DFT results

Mg3Y3Cu2Ga in P-62m / PBEsol / mean atomic volume: 21.2 A^3/atom
AuBiIn in C2/m, no. 12 / r2SCAN / mean atomic volume: 26.5 A^3/atom
AgNiZn4 in C2/m, no. 12 / r²SCAN+rVV10 / mean atomic volume: 13.5 A^3/atom
Ag2Br4Cd in Fmm2, no. 42 / PBEsol / mean atomic volume: 30.6 A^3/atom